When a carbon–silicon divacancy (VC–VSi) in 3C-silicon carbide (3C phase, net charge +1, total spin 3/2, approximate point group C3v) is calculated with DD-PBE0 on HSE06 geometries (remark: a state with opposed spins is lower; not HSE06's ground state), the net spin on all the C atoms is 2.78 electrons and the net spin on all the Si atoms is 0.22 electrons. We ran DD-PBE0 on HSE06 geometries on carbon incorporated on the oxygen sublattice paired with the oxygen vacancy (CO–VO) in baddeleyite-type hafnium oxide (q = -1, S = 1/2, 4-fold and 3-fold coordinated O sites with mean Hf–O distances of 2.20 and 2.08 Å, approximate C1 symmetry) and found that its net spin on all the C atoms is 0.06 electrons, its net spin on all the Hf atoms is 0.66 electrons and its net spin on all the O atoms is 0.28 electrons. When carbon incorporated on the oxygen sublattice paired with a copper interstitial (C_O–Cu_i) in α-quartz silica (+1 charge state, S = 1, near-C1 symmetry) is calculated with HSE06 (remark: the ground state is unsure), the net spin on all the C atoms is 1.14 electrons, the net spin on all the Cu atoms is 0.54 electrons, the net spin on all the O atoms is 0.25 electrons and the net spin on all the Si atoms is 0.07 electrons. When carbon incorporated on the nitrogen sublattice paired with the nitrogen vacancy (CN–VN) in disilicon dinitride oxide (space group Cmc2_1) (+3 charge state, S = 1/2, symmetry close to C1) is calculated with PBEsol on HSE06 geometries, the net spin on all the C atoms is 0.73 electrons, the net spin on all the N atoms is 0.14 electrons, the net spin on all the O atoms is 0.09 electrons and the net spin on all the Si atoms is 0.05 electrons. When C on Si's site next to interstitial Co in diamond cubic Si (space group Fd-3m) (charge 0, spin 1/2, about C2v symmetry) is calculated with PBEsol on HSE06 geometries, the net spin on all the C atoms is -0.01 electrons, the net spin on all the Co atoms is 0.70 electrons and the net spin on all the Si atoms is 0.30 electrons. We ran DD-PBE0 on HSE06 geometries on a carbon interstitial (C_i) in β-silicon nitride (charge state 0, S = 1, approximately Cs symmetry) and found that its net spin on all the C atoms is 0.11 electrons, its net spin on all the N atoms is 1.70 electrons and its net spin on all the Si atoms is 0.19 electrons. When carbon incorporated on the oxygen sublattice (CO) in periclase (magnesium oxide) (q = +1, S = 3/2, near-Oh symmetry) is calculated with r2SCAN on HSE06 geometries, the net spin on all the C atoms is 2.18 electrons, the net spin on all the Mg atoms is 0.26 electrons and the net spin on all the O atoms is 0.56 electrons. When an oxygen-vacancy complex (OC–VC) in carbon (space group Fd-3m) (charge q = 0, electron spin 1, symmetry ≈ C_3v) is calculated with DD-PBE0 on HSE06 geometries, the net spin on all the C atoms is 1.99 electrons and the net spin on all the O atoms is 0.01 electrons.